First-principles data

[r²SCAN] amorphous InGaZnO4, Zn atom (bonded to 5 O; 3.97 Å from the defect) at interstitial H (charge -1; as a hydroxyl; nearest metals Ga at 2.3 Å, Ga at 2.4 Å, Zn at 2.4 Å, In at 2.6 Å and Zn at 2.7 Å) (remark: not checked against measurements; a learned potential made the glass; it may ionize in a larger cell; metals trap two of the electrons, and in HSE06 such forms are almost never as stable as charge +1; includes a lasting rearrangement of the glass; without the cell's charged background, about 0.2 eV higher per unit of positive charge; with the core hole its sign may differ): initial-state Zn 1s binding-energy shift (relative to its element's mean in the defect-free film) = 0.04 eV, initial-state Zn 1s binding-energy shift (relative to the same atom without the defect) = 0.00 eV